## Ca4N2S (Pnma)
r2SCAN+rVV10 results
total magnetic moment per atom: 0.00 μ_B/atom

## pyroxene-type GaBiO3
r2SCAN+rVV10 results
total magnetic moment per atom: 0.00 μ_B/atom